{"formula": "monoclinic HfO₂", "case": "interstitial Ti atom, total magnetic moment 1 μB for q = -1 and 0 μB for q = -2", "xc": "hybrid DFT (HSE06)", "ΔQ (-1/-2) [amu^½ Å]": 2.71, "largest atomic displacement between the -1 and -2 charge states [Å]": 0.15}
{"formula": "diamond cubic Si", "sg": "Fd3̄m, #227", "case": "interstitial Be atom, total magnetic moment 0 μB for q = +2 and 1 μB for q = +1", "xc": "HISS", "ΔQ (+2/+1) [amu^½ Å]": 3.78, "largest atomic displacement between the +2 and +1 charge states [Å]": 1.17}
{"formula": "4H-SiC", "case": "interstitial Rh atom, total magnetic moment 1 μB for q = +2 and 2 μB for q = +1", "xc": "DD-r2SCAN", "remark": "the spin is unsure", "ΔQ (+2/+1) [amu^½ Å]": 1.19, "largest atomic displacement between the +2 and +1 charge states [Å]": 0.08}
{"formula": "zinc-blende Si₀.₅Ge₀.₅", "case": "complex of a C-on-Si substitution and the Si vacancy, ordered compound, not a random alloy, M_tot(q = 0) = 0 μB, M_tot(q = -1) = 1 μB", "xc": "DFT (r2SCAN)", "remark": "the same atoms are lower as another defect; the spin is unsure", "ΔQ (0/-1) [amu^½ Å]": 3.76, "largest atomic displacement between the 0 and -1 charge states [Å]": 0.17}
{"formula": "ordered Hf₀.₅Zr₀.₅O₂", "sg": "Pc, #7", "case": "Cu-on-Hf substitution, total magnetic moment 3 μB for q = 0 and 2 μB for q = -1", "xc": "hybrid DFT (HSE06)", "remark": "the same atoms are lower as another defect; the spin is unsure", "ΔQ (0/-1) [amu^½ Å]": 3.25, "largest atomic displacement between the 0 and -1 charge states [Å]": 0.21}
{"formula": "α-quartz SiO₂", "case": "Mg-on-Si substitution, total magnetic moment 1 μB for q = -1 and 0 μB for q = -2", "xc": "hybrid DFT (HSE06)", "ΔQ (-1/-2) [amu^½ Å]": 2.56, "largest atomic displacement between the -1 and -2 charge states [Å]": 0.21}
{"formula": "β-Si₃N₄", "case": "Se-on-N substitution, at the N site with 3 Si neighbors (average distance 1.74 Å), spin moment 0 μB in the -1 charge state and 1 μB in the -2 charge state, with the -1 charge state in a metastable structure", "xc": "HISS", "remark": "it has rearranged away from the named sites; one charge is never the lowest (negative U)", "ΔQ (-1/-2) [amu^½ Å]": 4.31, "largest atomic displacement between the -1 and -2 charge states [Å]": 0.41}
{"formula": "cubic diamond (C)", "case": "Hg at a substitutional site, total magnetic moment 3 μB for q = +1 and 2 μB for q = 0", "xc": "HISS", "remark": "the spin is unsure", "ΔQ (+1/0) [amu^½ Å]": 0.94, "largest atomic displacement between the +1 and 0 charge states [Å]": 0.06}
{"formula": "alpha-Al₂O₃", "case": "Br-on-O substitution, total magnetic moment 0 μB for q = +1 and 1 μB for q = 0", "xc": "hybrid DFT (HSE06)", "remark": "one charge is never the lowest (negative U)", "ΔQ (+1/0) [amu^½ Å]": 6.08, "largest atomic displacement between the +1 and 0 charge states [Å]": 0.94}
{"formula": "an O vacancy near the interface of orthorhombic Hf0.5Zr0.5O2(100) on amorphous SiO2", "case": "1.8 Å into the orthorhombic Hf0.5Zr0.5O2 from interface 1, at a site bonded to 2 Hf + 1 Zr", "xc": "hybrid DFT (HSE06)", "remark": "one site in one model; the defect moves or rebonds away from this site; this method missed its lab check; includes rebonding", "ΔQ (+2/0) [amu^½ Å]": 17.0}
{"formula": "wurtzite GaN", "sg": "P6₃mc, #186", "case": "complex of a B-on-Ga substitution and the Ga vacancy, spin state with total moment 3 μB for defect charge 0 and 2 μB for defect charge -1, metastable form of the defect at charge -1", "xc": "DD-r2SCAN", "remark": "the spin is unsure", "ΔQ (0/-1) [amu^½ Å]": 1.72, "largest atomic displacement between the 0 and -1 charge states [Å]": 0.12}
{"formula": "monoclinic ZrO₂", "sg": "P2₁/c, #14", "case": "S-on-O substitution, O site type: 3 × Zr at mean 2.09 Å, spin polarization 1 μB at q = +1 and 0 μB at q = 0", "xc": "DFT (r2SCAN)", "remark": "it has rearranged away from the named sites; one charge is never the lowest (negative U)", "ΔQ (+1/0) [amu^½ Å]": 2.51, "largest atomic displacement between the +1 and 0 charge states [Å]": 0.32}